In7As2Sb5 (C2/m), Sn substituting for As, 1 in 6 by DFT (r2SCAN) -> D(E) averaged from about 0.4 eV below to about 0.4 eV above EF 0.523 states/eV per atom